DFT results

According to rev-vdW-DF2, ScGe2SbTe5 (P3m1, trigonal) has an atomic volume of 29.2 Å3/atom.